Computed values

| crystal | system | method | remark | O 1s core-level binding energy relative to E_F (calibrated against one experimental peak) [eV] |
|---|---|---|---|---|
| 0.25 ML O(hcp)/Ru(0001)-(2×2) | O atom (in C9H9O3Ru; bonded to C, and to Ru of the surface; one of 2 alike) of the adsorbed product of the step Ru(dmbd)(CO)3 → C9H9O3Ru* + H* (Ru(dmbd)(CO)3 dissociates at a C-H bond of one of the diene's methyls; dmbd = 2,3-dimethylbutadiene), coverage = 0.99/nm2 | RPBE ΔSCF on r2SCAN+rVV10 geometries | its lab check passed, but had no case like this; the product may have lower forms | 530.99 |